First-principles data

Task: estimate the optB88-vdW//rev-vdW-DF2 result for SiH2I2 adsorbed on (112)-oriented, Si-terminated tetragonal MoSi2 after prior adsorption of 5.6 I atoms/nm² (slab cell with a surface area of 1.24 nm²) (remark: the same calculation in rev-vdW-DF2 missed its lab check on clean surfaces; the surface itself rearranges; the search may have missed a lower arrangement of the layer).
Answer: binding energy to the surface (negative if bound) -0.63 eV and adsorption energy relative to that on the clean surface (positive = destabilized) 0.08 eV

Q: What does rev-vdW-DF2 give for Al(CH3)3 adsorbed on the (111) surface of Rh precovered with 2.5 Me-amd per nm² (1.57 nm² cell, Me-amd: N,N'-dimethylacetamidinate) (remark: this method missed its lab check on clean surfaces; an adsorbed state may be short-lived)?
A: The binding energy to the surface (negative if bound) is -1.55 eV.

Task: estimate the r2SCAN+rVV10 result for CoCp2 adsorbed on bare hexagonal La2O3(0001) (undissociated, 0.83 molecules/nm²) (remark: not checked against measurements).
Answer: ΔE_ads (negative means binding) -0.78 eV

Task: estimate the r2SCAN+rVV10//rev-vdW-DF2 result for Al(CH3)2Cl adsorbed on Al-terminated RuAl(100) precovered with 2.5 Me-amd per nm² (1.61 nm² cell, Me-amd: N,N'-dimethylacetamidinate) (remark: the same calculation in rev-vdW-DF2 missed its lab check on clean surfaces).
Answer: binding energy to the surface (negative if bound) -1.66 eV

Q: What does optB88-vdW//rev-vdW-DF2 give for the SiH3CH3 adsorbate on the CoSi(100) slab with mixed Co–Si termination and a pre-existing Cl adlayer of 8.5 atoms/nm² (slab cell with a surface area of 1.17 nm²) (remark: the same calculation in rev-vdW-DF2 missed its lab check on clean surfaces; the surface itself rearranges)?
A: The binding energy to the surface (negative if bound) is -0.37 eV.

Q: What does r2SCAN+rVV10 give for pyridine adsorbed on Si(111), with one F on each top Si atom (coverage 0.87 per nm², intact) (remark: not checked against measurements; an idealized termination)?
A: The ΔE_ads (negative means binding) is -0.43 eV.

Task: estimate the ωB97M-V//r2SCAN+rVV10 result for CO adsorbed on hydroxylated monoclinic ZrO2(-111), with 2.3 terminal OH, 2.3 bridging OH and 2.3 H2O per nm² (coverage 0.75 per nm², intact) (remark: not checked against measurements).
Answer: ΔE_ads (negative means binding) -0.42 eV

Task: estimate the optB88-vdW//rev-vdW-DF2 result for Ru(acac)3 adsorbed on Ru(0001) precovered with 5.7 CO per nm² (1.59 nm² cell, acac: acetylacetonate) (remark: the same calculation in rev-vdW-DF2 missed its lab check on clean surfaces).
Answer: binding energy to the surface (negative if bound) -2.99 eV and adsorption energy relative to that on the clean surface (positive = destabilized) 0.09 eV

Q: What does r2SCAN+rVV10//rev-vdW-DF2 give for CH3OH* on CH2CHCH2-precovered Mo(321), 2.7 CH2CHCH2 nm⁻² (slab cell with a surface area of 1.11 nm²) (remark: the same calculation in rev-vdW-DF2 missed its lab check on clean surfaces)?
A: The binding energy to the surface (negative if bound) is -0.88 eV and the adsorption energy relative to that on the clean surface (positive = destabilized) is 0.32 eV.

Task: estimate the HSE06-D3//r2SCAN+rVV10 result for GaMe3 adsorbed on GaN(0001), with three F for every four top Ga atoms (coverage 0.95 per nm², intact) (remark: not checked against measurements; the slab has an unscreened polarization field; at best metastable, as a reacted form is lower in r2SCAN+rVV10; a bond of the surface opens).
Answer: ΔE_ads (negative means binding) -2.34 eV

Q: What does rev-vdW-DF2 give for TiI4/Al-terminated Al3Ti(110) with an H precoverage of 17.1 nm⁻² (slab cell with a surface area of 1.4 nm²) (remark: this method missed its lab check on clean surfaces; the surface itself rearranges; the layer rearranges into a higher form than its reference, and a lower one may exist; an adsorbed state may be short-lived; it may split as it lands; the search may have missed a lower arrangement of the layer)?
A: The binding energy to the surface (negative if bound) is -1.48 eV and the adsorption energy relative to that on the clean surface (positive = destabilized) is 0.96 eV.

Q: What does RPBE-D3//r2SCAN+rVV10 give for GaMe3 adsorbed on α-quartz SiO2(10-10) with 7.6 vicinal silanols per nm² (coverage 0.76 per nm², intact) (remark: the same calculation in r2SCAN+rVV10 missed its lab check)?
A: The ΔE_ads (negative means binding) is -0.51 eV.